monoclinic HfTi3Si2Ge2 (space group #6), ε_[100] = -2.4%, uniaxial
functional: PBE
atomic volume: 16.0 Å^3/atom